DFT results

Ag2HgSnS2Se2 [P1] | optPBE-vdW | volume: 27.5 Å³ per atom
Zr2TaTe6 [C2/m] | r2SCAN+D3(BJ) | volume: 30.2 Å³ per atom